MnSe (P4/nmm), Bi substituting for Se, 1 in 16 by r2SCAN+rVV10 -> calculated largest spacing between adjacent energy levels near the Fermi level 0.861 eV, calculated highest occupied to lowest unoccupied eigenvalue gap 0.000 eV [measured: undoped MnSe (NaCl type, Fm-3m): band gap 2.5 eV]